Calculations on TbBiCl$_{6}$ (space group No. 5) with r2SCAN+rVV10 yield a volume of 30.5 Å³/atom.